When NbVRu3Si2 [R3m] (+2% biaxial strain in the (0001) plane) is calculated with SevenNet-0 (machine-learned potential), the cell volume per atom is 15.2 Å^3/atom.
When RhCo3Al4 [P4/mmm] (+0.75% uniaxial strain along [001]) is calculated with DFT-PBEsol, the cell volume per atom is 11.8 Å^3/atom.
We ran DFT-PBEsol on FePd4 [I4/m] (spins parallel) and found that its cell volume per atom is 14.1 Å^3/atom.
We ran MACE-MPA-0 (machine-learned potential) on SrAlB2O6 [R-3] (at 4 GPa) and found that its cell volume per atom is 11.0 Å^3/atom.
When LaIrIn2 [Cmcm] is calculated with DFT-PBEsol, the cell volume per atom is 23.7 Å^3/atom.
When CABB [Fm-3m] is calculated with PET-MAD-S 1.6 (machine-learned potential), the cell volume per atom is 36.4 Å^3/atom.
When Au2Ag3NiIn2 [Amm2] is calculated with DFT-r2SCAN, the cell volume per atom is 17.3 Å^3/atom.
When GaBP2 [P3m1] is calculated with PET-MAD-S 1.6 (machine-learned potential), the cell volume per atom is 15.7 Å^3/atom.
When Ca2AlBiO6 [Fm-3m] is calculated with SOGGA, the cell volume per atom is 12.0 Å^3/atom.
When Ni2AuCuSn4 [P312] is calculated with r²SCAN+rVV10, the cell volume per atom is 18.4 Å^3/atom.
When Gd2Pd6In [P-3m1] (+0.75% uniaxial strain along [0001]) is calculated with DFT-r2SCAN, the cell volume per atom is 19.0 Å^3/atom.
When Mn6GaGe [P4/mmm] (+1% biaxial strain in the (100) plane) is calculated with DFT-r2SCAN, the cell volume per atom is 13.5 Å^3/atom.